r2SCAN with HSE06 band edges gives a barium self-interstitial (Baᵢ) in cubic BaF₂ (at the chemical potential limit most favorable to the defect) (remark: further charges may be stable) a formation energy with the Fermi level at midgap of -2.43 eV.
r2SCAN + SOC predicts that Cr1 Ru5 in Amm2 has a Cr orbital moment for magnetization along [0 0.20 1] of 0.008 μB and a Cr orbital moment for magnetization along [0 1 −0.01] of 0.011 μB.
r²SCAN predicts that Ni3P in Pnma has a lowest volume plasmon energy Ep of 20.56 eV.
r²SCAN gives 4H-SiC with an Al₀.₈B₀.₂O₁.₅ overlayer (remark: a learned potential made the glass) a ρ (insulator) of 2.588 g cm⁻³ and an ε∞ of the gate dielectric of 2.469.
r²SCAN gives Au1 Ba6 Pt1 Rh2 in R3 an EFG tensor eigenvalue Vzz for Pt of -7.72 ×10²¹ V/m², an electric field gradient asymmetry η at the platinum nucleus of 0.00, an EFG tensor eigenvalue Vzz for Au of -11.8 ×10²¹ V/m², an electric field gradient asymmetry η at the gold nucleus of 0.00, an Au quadrupolar coupling constant CQ (absolute value) of 156 MHz and a highest-frequency Au NQR line of 78.2 MHz.
r2SCAN + SOC predicts that electrons in AgC2N3 in P3121 has a Seebeck coefficient α for a doping density of 1e+18/cm³ at 600 K of -596 μV/K, a Seebeck coefficient α for a doping density of 1e+19/cm³ at 600 K of -398 μV/K, a Seebeck coefficient α for a doping density of 1e+20/cm³ at 600 K of -206 μV/K and a Seebeck coefficient α for a doping density of 1e+21/cm³ at 600 K of -55 μV/K.
r2SCAN+rVV10 gives P-62m Pd2Si(10-10) on I41/amd CaCrO4(100) a shortest nearest-neighbor distance across the interface of 1.68 Å and an interfacial dipole energy of -0.59 eV.
r²SCAN gives the Au₂Pb/InAlP₂(001) contact an interface energy E_int of 0.50 J/m².
r²SCAN gives Ag1 Mg1 O4 P1 in I4̄ a root-mean-square displacement of Ag along one axis at 298 K of 0.133 Å, a root-mean-square displacement of Mg along one axis at 298 K of 0.098 Å, a root-mean-square displacement of P along one axis at 298 K of 0.090 Å and a root-mean-square displacement of O along one axis at 298 K of 0.119 Å.
r²SCAN predicts that Ni2GeP in Pbcm has a spectral width of the indefinite-permittivity range of 0.00 eV.
r²SCAN gives Y2HfIr4Ga3 in P-4m2 a universal elastic anisotropy index of 3.8.
r²SCAN predicts that Fe1 Rh1 Ti6 in I4/mmm has a universal elastic anisotropy index of 0.37.
r²SCAN predicts that In2 Nb1 Ti3 in P3̄m1 (remark: metallic, and in good metals electrons carry most of the heat) has a Pugh's ductility index (B/G) of 2.35, a longitudinal wave velocity of 5.16 km/s, a transverse speed of sound of 2.69 km/s, an average sound velocity of 3.01 km/s, a θD of 340 K and a κ_min of 0.84 W/mK.
r²SCAN gives Au1 Cl1 O1 in R3̄ an EFG tensor eigenvalue Vzz for Au of 6.91 ×10²¹ V/m², an electric field gradient asymmetry η at the gold nucleus of 0.42, an Au quadrupolar coupling constant CQ (absolute value) of 91.4 MHz and a highest-frequency Au NQR line of 47.0 MHz.
HSE06 + SOC predicts that the GaN/In₀.₁₂₅Al₀.₁₂₅Ga₀.₇₅N heterojunction on GaN(0001) (remark: this method failed a lab check: barrier for holes) has a band offset VBM(GaN) − VBM(In₀.₁₂₅Al₀.₁₂₅Ga₀.₇₅N) of -0.023 eV.
r2SCAN+U predicts that Cu1 F6 K2 Zn1 in P4/mbm has a theoretical direct band gap of 2.88 eV.